First-principles data

According to rev-vdW-DF2, the band of the Al-C stretch of CH3 bonded to Al (one mode per cell) at the reacting site after the step AlMe2(OiPr) → AlMe(OiPr)* + Me* on Ru(0001) with no preadsorbed species (1.0 nm² per periodic cell) (remark: such values missed their lab check in r2SCAN+rVV10; the product may have lower forms) has a vibrational frequency in the harmonic approximation of 629 cm⁻¹.
At the r2SCAN meta-GGA level, an O atom (bonded to 2 Ga and 2 Zn; 3.01 Å from the defect) at an O vacancy (charge +2; the missing O was bonded to 1 In, 1 Ga and 1 Zn; nearest metals Ga at 2.0 Å, Zn at 2.3 Å, In at 2.8 Å, Ga at 3.1 Å and Zn at 3.1 Å) in a-In–Ga–Zn–O with cation ratio In:Ga:Zn = 1:4:1 (remark: such values missed their lab check; a learned potential made the glass; includes a lasting rearrangement of the glass) shows a ¹⁷O quadrupole coupling constant (C_Q) of 4.39 MHz and an EFG asymmetry parameter η of 0.35.
At the harmonic transition-state theory on r²SCAN+rVV10//rev-vdW-DF2 level, the reaction Mo(C2H5)Cp2Cl* → Mo(C2H4)Cp2Cl* + H* on Mo(110) (remark: the same calculation in rev-vdW-DF2 missed its lab check on barriers; an adsorbate's ring lies on the surface, and has nearly left its metal; the barrier may be far too high, as the path may not begin at the reactant's lowest pose) shows a log10(k1/s⁻¹), forward step, T = 200 °C of 9.1, a log10(k1/s⁻¹), forward step, T = 300 °C of 9.8, a log10(k1/s⁻¹), forward step, T = 400 °C of 10.3 and a log10(k_rev/s⁻¹) at 300 °C, per site at unit coverages of -2.3.
At the r²SCAN on r²SCAN+rVV10 geometries level, an unsupported 6-cation-layer (011) slab cleaved from ferroelectric o-ZrO2 (Pca21) (polar axis [001], adsorbed species: OH⁻ (positive face) and H⁺ (negative face), 1 each per 38 Å²) (remark: not checked against measurements; the bare film is only metastable) shows a reaction energy relative to the bare film per pair of charges added to the surfaces, with uptake of H2O (negative if favorable) of -2.992 eV.
At the LAK ΔSCF on r²SCAN geometries level, an In atom (with a share of the trapped electrons; neighbours O at 2.19, 2.19, 2.27, 2.36 and 2.40 Å; nearest metal Ga at 2.74 Å; 2.23 Å from the defect) at an O vacancy holding one H (charge -1; as H on metal; the missing O was bonded to 1 In and 2 Ga; nearest metals Ga at 1.7 Å, Ga at 1.9 Å, In at 2.2 Å, In at 3.2 Å and Ga at 3.5 Å) in indium gallium oxide (amorphous, 1 In per 2 Ga) (remark: not checked against measurements; a learned potential made the glass; the structure isn't a minimum in HSE06; metals trap two of the electrons, and in HSE06 such forms are almost never as stable as charge +1; without the cell's charged background, about 0.2 eV higher per unit of positive charge) shows an In 3d chemical shift in binding energy, referenced to the average of all In sites in the defect-free film of -0.48 eV.
According to r2SCAN meta-GGA, a Ga atom (bonded to 4 O; 3.61 Å from the defect) at an O vacancy with one H 2.8 Å away (charge -1; as H on metal; the missing O was bonded to 2 Ga and 2 Zn; the metals nearest to the vacant site are Ga at 1.5 Å, Ga at 1.6 Å, Zn at 2.5 Å, Zn at 2.8 Å and Ga at 3.6 Å) in low-density a-InGaZnO4 (ρ = 5.24 g/cm³) (remark: not checked against measurements; a learned potential made the glass; metals trap two of the electrons, and in HSE06 such forms are almost never as stable as charge +1; without the cell's charged background, about 0.2 eV higher per unit of positive charge; with the core hole its sign may differ) has an initial-state Ga 1s core-level binding energy shift relative to the Ga average in the defect-free film of -0.54 eV and an initial-state chemical shift of the Ga 1s XPS binding energy from the same atom's defect-free value of -0.22 eV.
According to r²SCAN+rVV10, a parallel bilayer of H-WTe2 on PtS2 in AbC BcB stacking (sites lettered from the bottom, anions in capitals, strained to a common lattice) (remark: not checked against measurements) has an absolute K-point VBM position (referenced to the vacuum above) of -4.896 eV, a fraction of the VBM state localized on layer 1 from the bottom of 2 %, a fraction of the VBM state localized on layer 2 from the bottom of 98 %, a conduction band edge at a fraction 0.70 of the path from Γ to K with respect to the vacuum level above the slab of -4.360 eV, a CBM weight on layer 1 from the bottom of 95 % and a CBM weight on layer 2 from the bottom of 5 %.
According to r²SCAN+rVV10//rev-vdW-DF2, (CH3)2NNH2(ads) → CH3N(CH2)NH2(ads) + H(ads) on Rh(111) at a CH2CHCH2 precoverage of 3.0 nm⁻² (slab cell with a surface area of 1.01 nm²) (remark: the same calculation in rev-vdW-DF2 missed its lab check on clean surfaces' barriers; the barrier may be too high, as the path starts above the reactants' lowest state; the layer rearranges into a higher form than its reference, and a lower one may exist; the slab's lower magnetic state isn't used) has an activation barrier relative to the adsorbed reactant of 1.03 eV and a coverage-induced shift of the transition-state energy from its clean-surface value, both relative to the gas phase of 1.11 eV.
At the PBEsol on HSE06 geometries level, the C–Mg complex (C_Al–Mg_Al) in sapphire (Al2O3) (charge +2, spin 1, about C1 symmetry, nucleus: O with 3 Al at 1.79 to 1.87 Å, 2.55 Å from the atom with the most spin) shows an isotropic hyperfine parameter a for ¹⁷O of -7.33 MHz, an anisotropic ¹⁷O hyperfine coupling constant b (A∥ = a + 2b) of -8.31 MHz, an oxygen-17 quadrupole coupling constant (QCC) of 2.72 MHz and an integrated spin magnetization in the atom's Voronoi volume of 0.140 electrons.
According to HSE06 hybrid DFT, a B-on-La substitution in A-La2O3 (remark: this charge state isn't settled) has a nearest-neighbor B-O distance (charge state +4) of 1.37 angstrom, a B dopant offset from the lattice site at q = +4 of 1.28 angstrom, a nearest-neighbor B-O distance (charge state +3) of 1.37 angstrom, a B dopant offset from the lattice site at q = +3 of 1.24 angstrom, a nearest-neighbor B-O distance (charge state +2) of 1.38 angstrom and a B dopant offset from the lattice site at q = +2 of 1.26 angstrom.
According to rev-vdW-DF2, the reaction SiH3Cl* → SiH2Cl* + H* on Si-terminated MnP-type RhSi(011) (axes b < a < c) precovered with 4.4 PF3 per nm² (slab cell with a surface area of 1.58 nm²) (remark: this method missed its lab check on clean surfaces' barriers; it binds differently on the clean surface) has a coverage-induced shift of the transition-state energy from its clean-surface value, both relative to the gas phase of 0.30 eV.
At the DD-r²SCAN level, a Zn-on-Si substitution in 4H-SiC (hexagonal Si site, net spin 2 μB at charge 0 and 1 μB at charge -1, metastable configuration at charges 0 and -1) (remark: the spin is unsure; such values missed their lab check) shows a PL FWHM (0 K, hole capture, initial charge -1) of 0.33 eV.
According to DD-PBE0 on HSE06 geometries, a Zr-on-Y substitution in cubic Y2O3 (charge 0, spin 1/2, on the Y site with 6 O at a mean 2.28 Å, about C3 symmetry, nucleus: Y with 6 O at 2.25 to 2.33 Å, 3.52 Å from the atom with the most spin, mean of 3 alike) (remark: hardly checked against measurements for such a metal; the isotropic part lacks core polarization) has a ⁸⁹Y Fermi contact coupling a_iso of -4.10 MHz and a ⁸⁹Y dipolar hyperfine coupling constant T (A∥ = A_iso + 2T) of 0.11 MHz.
At the PBEsol on rescaled r²SCAN geometries level, interstitial F in Ta5N6 (P63/mcm) (most stable site, F next to 6 N and 2 Ta, F taken from HF with release of H2) (remark: not checked against measurements; the real crystal is probably full of vacancies, unlike this ideal one) shows a solution energy E_sol excluding zero-point energy of 2.98 eV and an energy of solution corrected for zero-point vibrations using r2SCAN frequencies of 2.94 eV.
At the r2SCAN meta-GGA level, a Si vacancy near the interface of nitrided SiO2 on Si(110) (Si side of interface 1, 2.7 Å in, site bound to 4 Si) (remark: one site in one model; a nearby site is lower; a lower state of another sort isn't counted; the defect moves or rebonds away from this site; includes a wider rearrangement of the stack; its rebonding leaves an atom further out short of a bond; the same calculation in HSE06 missed its lab check) shows a Hubbard U of the defect level, U_eff, with q = -1 as the middle charge state of 0.05 eV.
According to r²SCAN with half a core hole, an O atom (neighbours Zn at 1.91 Å (which has 4 O), Zn at 1.93 Å (4 O), Zn at 1.96 Å (4 O); 3.11 Å from the defect) at an O vacancy (charge +2; the missing O was bonded to 2 In and 2 Zn; nearest metals Zn at 1.8 Å, In at 2.6 Å, Zn at 2.6 Å, In at 2.7 Å and In at 3.4 Å) in a-In–Ga–Zn–O with cation ratio In:Ga:Zn = 2:1:3 (1 eV line broadening, absolute energy scale set by the measured peak of ZnO) (remark: not checked against measurements; a learned potential made the glass; includes a lasting rearrangement of the glass) has an O K-edge XAS peak cross-section (1st of 3 peaks) of 0.76 Mb, an O K-edge XAS peak cross-section (peak 2 of 3) of 1.00 Mb and a photoabsorption cross-section σ at the 3rd of 3 O K-edge peaks of 0.51 Mb.
At the HSE06 hybrid DFT level, an O vacancy holding one H in amorphous In-Ge oxide (In:Ge = 5:1) (mean over sites, Fermi level at the conduction band minimum, against ½O2 and ½H2) (remark: a learned potential made the glass; not checked against measurements; some of its traps are shallow in r2SCAN, and may ionise in a larger cell) shows an E_f (q = -1) of 4.49 eV.
According to r²SCAN-D4//ωB97X-D3(BJ), gaseous Rh(CH3O)3F3 (remark: the doublet is spin-contaminated, so the true gap may be twice this) has a doublet–quartet energy difference E(doublet) − E(quartet) of 1.1 kJ/mol.
At the BEEF-vdW on rescaled rev-vdW-DF2 geometries level, C49-TiSi2(021), Si-terminated, with one Si at 5.1 Å depth replaced by Pt (lattice parameters a < c < b) (remark: the same calculation in rev-vdW-DF2 missed its lab check on pure metals; the real surface would probably be partly covered by its own adatoms) shows a substitutional energy of Pt at the Si site (μ_Pt and μ_Si from the pure solids) of -0.17 eV.
According to rev-vdW-DF2//r²SCAN+rVV10, the reaction 1/2 Cl2(g) → Cl(surface) on rearranged bare β-Si3N4(0001) after chlorine adsorption to a coverage of 5.3 nm⁻² (1.50 nm² slab cell) (remark: not checked against measurements; a rebuilt layer, which a real surface needn't reach; its edge-sharing tetrahedra may be unusually reactive) has a mean reaction energy between zero coverage and this coverage of -2.18 eV and a coverage-averaged reaction energy, 4.0 nm⁻² → this coverage of -1.82 eV.
At the r²SCAN ΔSCF on HSE06 geometries level, an O atom (bonded to 3 Ga at 1.83 to 1.93 Å; 5.0 Å from the defect's centre; 5.7 Å into the β-Ga2O3 from the interface) at an O vacancy with added 2 H (charge +2; 2.4 Å into the β-Ga2O3 from the interface) in a stack of amorphous Al2O3 on β-Ga2O3(-201) (remark: atoms' shifts narrowly missed their lab check; one small model of the interface; the glass has partly ordered) shows a total O 1s core-level shift referenced to the mean line of defect-free β-Ga2O3 of 0.71 eV.
According to r2SCAN meta-GGA, dissolved Ni in Mo3Si (Pm-3n, No. 223) (chemical-potential range limited by precipitation of the pure elements or by vacancies forming spontaneously, without other compounds as competing phases) (remark: not checked against measurements) has a Q_int (equilibrium, Mo-rich, from the most stable site) of 5.33 eV and a Q_int (equilibrium, Si-rich, from the most stable site) of 4.34 eV.
At the r2SCAN meta-GGA level, a Zn atom (bonded to 4 O; 3.79 Å from the defect) at two interstitial H from a split H2 (charge 0; as one H on metal and a hydroxyl; the metals nearest to either H are In at 1.9 Å, Zn at 2.4 Å, Zn at 2.4 Å, Zn at 2.5 Å and Zn at 2.5 Å) in a-In–Ga–Zn–O with cation ratio In:Ga:Zn = 2:1:2 (remark: such values missed their lab check; a learned potential made the glass; the sign means little, as η is near 1) shows a ⁶⁷Zn quadrupolar coupling constant C_Q of -9.6 MHz and an EFG asymmetry parameter η of 0.99.
According to HSE06-D3(BJ)//r²SCAN+rVV10, the ligand transfer F* + ZrCl4 → Cl* + ZrFCl3, which hands Cl to a top Zn atom (originally bonded to 4 F and 1 O) on fluorine-passivated wurtzite ZnO(10-10) with 11.9 fluorine atoms per nm² (1.34 nm² slab cell) (remark: r2SCAN+rVV10 missed its lab check on barriers; a higher saddle may lie on the way; a more strongly bound state lies off this path; the surface is metastable, as it has a lower form) has an overall barrier including desorption (largest rise from any state to a later one) of 1.53 eV.
At the HSE06 on r²SCAN geometries level, a Ga atom (with a share of the trapped electrons; neighbours O at 1.89, 1.91 and 1.92 Å; nearest metal Ga at 2.55 Å; 1.58 Å from the defect) at an O vacancy holding one H (charge -1; as H on metal; the missing O was bonded to 3 Ga; nearest metals Ga at 1.6 Å, Ga at 1.7 Å, Ga at 2.2 Å, Zn at 3.3 Å and Ga at 3.5 Å) in gallium zinc oxide (amorphous, 2 Ga per 1 Zn) (remark: such values missed their lab check; a learned potential made the glass; metals trap two of the electrons) shows a gallium-71 quadrupolar coupling C_Q of -21.7 MHz and an EFG asymmetry parameter η of 0.41.
At the r²SCAN ΔSCF on r²SCAN+rVV10 geometries level, an O atom (in C4H13N2O3Si; bonded to 2 O) of the adsorbed product of the step O-SiH(NMe2)2* + O3 → O-SiH(NMe2)(NMeCH2-OOOH)* (earlier: SiH(NMe2)3 binds at O-H and loses NMe2 as HNMe2) on low-cristobalite SiO2 (101) facet terminated by single silanols at 4.9/nm² (at a coverage of 0.61/nm²) (remark: not checked against measurements; the product may have lower forms; less sure, as electrons probably drifted into a level that the hole pulls down) shows a core-level O 1s binding-energy shift relative to O bonded to 2 O in gaseous O3 of -6.81 eV and a ΔBE_fs(O 1s) relative to O bonded to 2 O in gas-phase O3 of -2.28 eV.
At the HSE06 on r²SCAN geometries level, an O atom (bonded to 2 In and 1 Ga; 2.82 Å from the defect) at interstitial H (charge -1; as a hydroxyl; nearest metals Ga at 2.4 Å, In at 2.5 Å, In at 2.6 Å, Ga at 2.6 Å and Ga at 2.8 Å) in amorphous In-Ga oxide (In:Ga = 1:1) (remark: such values missed their lab check; a learned potential made the glass; it may ionize in a larger cell; metals trap two of the electrons, and in HSE06 such forms are almost never as stable as charge +1; includes a lasting rearrangement of the glass) shows a ¹⁷O quadrupole coupling constant (C_Q) of 5.53 MHz.
According to ωB97M-V//ωB97X-D3(BJ), an intermediate minimum on the potential energy surface for the gas-phase ligand exchange RuF5 + SiH2I2 → RuF4I + SiH2FI (quartet, whose only reacting bonds are the old Ru-F and the new Si-F) (remark: not checked against measurements) has an enthalpy at 298 K with respect to the infinitely separated reactants of -119.9 kJ/mol.
According to PBE0-D3(BJ)//ωB97X-D3(BJ), the homogeneous gas-phase silylation step InF3 + SiH2Cl2 → In(SiHCl2)F2 + HF (remark: not checked against measurements) has a reaction enthalpy ΔHr (298 K) of -16.5 kJ/mol.
According to transition-state theory on RPBE//r²SCAN+rVV10, the reaction SiH3* → SiH2* + H* (decomposition of an adsorbed fragment; the group's H moves to a surface Si atom that is three or more bonds from its site, and its Si atom bonds to a surface Si atom that is two bonds from its site) at the two atoms of one dimer (Si-SiH3 and Si-H) on otherwise clean Si(001)-2×1, strained by −1.5% in its plane (2.29 nm² cell) (remark: r2SCAN+rVV10 missed its lab check on barriers; a bare dimer is flat rather than buckled in some state; a spin crossing wasn't calculated; its electronic state is in doubt) has a log10 of the rate constant in s⁻¹ at 400 °C of 2.7, a log10 of the rate constant in s⁻¹ at 600 °C of 5.0, a log10 of the rate constant in s⁻¹ at 800 °C of 6.4 and a log10 of the rate constant in s⁻¹ at 1000 °C of 7.4.
At the ωB97M-V/C-PCM//B3LYP-D4 level, the aqueous cleavage of the Si-Si bond of Si(OH)F-Si on an edge of a ten-atom cage cut from silicon and capped with H, as on a (100) face (a cluster model of silicon) by water (helped by H3PO4) (3 further explicit waters, etchant at 1 mol/L, associative path) (remark: this method missed its lab check) shows a ΔG‡ at 25 °C (maximum rise in G from the reactants or any prior minimum) of 102.0 kJ/mol and a per-bond log10 TST rate (rate in s⁻¹) for 1 M etchant at T = 25 °C of -5.1.
At the optB88-vdW on rev-vdW-DF2 geometries level, an ordered monolayer of the sulfonic acid C6H6O3S (R-SO3H → RSO3* + H*, R = phenyl, H* on a surface anion) on pristine (110) surface of rutile SnO2 (packing density 4.66 molecules/nm², 2 per supercell) (remark: not checked against measurements; sensitive to the slab's thickness; not every molecule is bonded to the surface) shows an energy of reaction per attached molecule starting from the unfunctionalised substrate and the gas (negative if downhill) of -2.48 eV.